Computed values

Calculations on Y6RhIr5 [Cmmm] with r2SCAN yield an average Bader charge of Y of 1.68 e, an average Bader charge of Rh of -1.34 e and an average Bader charge of Ir of -1.75 e.

Calculations on Bi2FeNb4 [I4/mcm] with r2SCAN yield a magnetic moment per atom of 0.00 μB/atom.

With r²SCAN+U+rVV10 shifted to the HSE06 gap, we obtain for Br4MnZn [R-3m] a refractive index n (λ → ∞) of 1.99, an electronic dielectric constant of 3.97, a n at 589 nm of 2.04, a static electronic birefringence of 0.047, a birefringence value (Δn) at λ = 589 nm of 0.052 and an Abbe number of 29.

Calculations on Au4HfSc [P4/mmm] with r2SCAN yield an average Bader charge of Sc of 1.71 e, an average Bader charge of Hf of 1.90 e and an average Bader charge of Au of -0.90 e.

Calculations on Cu2IrLa8 [C2/m] with r2SCAN yield a Vzz(Cu) of -3.89 ×10²¹ V/m², a quadrupole asymmetry parameter for copper of 0.07, a size of the Cu NMR quadrupolar coupling CQ of 20.7 MHz and a highest pure quadrupole resonance frequency of copper of 10.3 MHz.

Calculations on Ge2IrPt [Pmc2_1] with r2SCAN yield an unscreened free-carrier plasma energy ħω_p of 3.81 eV, an unscreened plasma energy (minimum over polarisation directions) of 2.81 eV, an αs (opaque sample) of 51 %, a luminous transmittance of a 10 nm thick film of 23 % and an average interband dielectric loss factor ε″ over the 800–2500 nm band of 14.

With r²SCAN+rVV10, we obtain for AsGa3Se2Te [Cm] a V/N of 25.4 Å³ per atom.

With r2SCAN, we obtain for CaF8HgNa2 [P2/m] a NN Hg–F separation of 2.08 Å, a NN Ca–F separation of 2.28 Å and a NN Na–F separation of 2.30 Å.

Calculations on La2YP2 [P4/mbm] with r²SCAN+rVV10 yield a density of states at the Fermi level of 0.81 per eV per atom.

With r²SCAN+rVV10, we obtain for K3ScSe6U2 [C2/m] an electron effective mass along the b axis of 0.25 mₑ, an electron m* (∥ a) of 0.26 mₑ and an electron effective mass perpendicular to the ab plane of 0.88 mₑ.

With r2SCAN, we obtain for Al3Hf2Nb2 [P6/mmm] an electronic density of states N(EF) with SO coupling of 0.43 per eV per atom and a cohesive energy with SOC of 5.54 eV/atom.

With r2SCAN, we obtain for Y4Ni2Ge4Bi [C2/m] a real part ε1 of the complex permittivity for 633 nm light of 2.1 and an imaginary part of the dielectric constant at a wavelength of 633 nm of 19.

Calculations on Ba2FeSbSe5 [Pnma] with r²SCAN+rVV10 yield a V/N of 29.5 Å³ per atom.

With HSE06, we obtain for forsterite (magnesium orthosilicate) [Pnma] a calculated Eg (direct) of 6.69 eV and a calculated Eg (with SOC) of 6.69 eV. In experiments on it, the band gap is 8.7 eV (forsterite, 300 K, normal-incidence specular reflectance) and the band gap is 7.8 eV (forsterite).

With r2SCAN, we obtain for Li2PaSe4Ti [P2/m] a Pa 6d projected DOS at the Fermi level (states/eV per Pa atom) of 0.079, a Pa 5f projected DOS at the Fermi level (states/eV per Pa atom) of 0.046, a Ti 3d projected DOS at the Fermi level (states/eV per Ti atom) of 0.13 and a Se 4p projected DOS at the Fermi level (states/eV per Se atom) of 0.007.

With r2SCAN, we obtain for Mn2Si2Sm [I4/mmm] a second-order elastic constant C11 of 187 GPa, a second-order elastic constant C12 of 43.4 GPa, a second-order elastic constant C13 of 53.2 GPa, a second-order elastic constant C33 of 171 GPa, a second-order elastic constant C44 of 76.0 GPa and a second-order elastic constant C66 of 64.3 GPa.

Calculations on NdSe4SmTl2 [P2/m] with r²SCAN+rVV10 yield a VB1–VB2 splitting of 0.81 eV.

Calculations on Pt2Cm2O7 [Fd-3m] with r²SCAN shifted to the HSE06 gap yield a linear absorption coefficient (direct transitions, 589 nm) of 0.00 per μm and a limiting efficiency of a 0.5-micrometre-thick solar cell based on the direct absorption spectrum of 4.7 %.

Calculations on F9Li2NpTl3 [P-3m1] with HSE06 yield a calculated electronic band gap of 3.79 eV.

With r2SCAN, we obtain for CuF6Sr [R-3m] a magnetization of 0.12 T and a DOS spin polarization at EF of 100 %.

With r2SCAN, we obtain for CrNa2Se6Ti2 [P-1] a 300 K effective density of valence-band states NV of 1.3e+20 per cm³, a splitting between the top valence band and the next same-spin band of 0.34 eV and a separation of the valence-band edges of the two spin channels of 0.37 eV.

Calculations on Cu2Pd8Zr [C2/m] with r2SCAN yield a density of states at the Fermi level of 0.40 per eV per atom.

With r2SCAN, we obtain for In2PdSnSr [I4mm] an average atomic basin volume of strontium from Bader analysis of 20.6 Å^3, an average atomic basin volume of palladium from Bader analysis of 25.8 Å^3, an average atomic basin volume of indium from Bader analysis of 24.6 Å^3 and an average atomic basin volume of tin from Bader analysis of 33.0 Å^3.

With r2SCAN, we obtain for VFe2Pt9 [P4/mmm] a magnetic moment per atom of 0.00 μB/atom.